{"compound": "ordered Sn₀.₅Ge₀.₅", "space_group": "P3m1", "system": "at 3 GPa", "method": "HSE06", "calculated band gap [eV]": 0.00}
{"compound": "NaRa₂O₆Br", "space_group": "Fm-3m", "system": "on the lattice of NaRa2O6I", "method": "TM", "calculated band gap [eV]": 0.78}
{"compound": "Cs3F2Br", "space_group": "P-3m1", "system": "-3% biaxial strain in the (10-10) plane", "method": "HSE12+SOC", "calculated band gap [eV]": 5.79}
{"compound": "Ir₂RhCu", "space_group": "I-4m2", "method": "HSEsol", "calculated band gap [eV]": 0.00}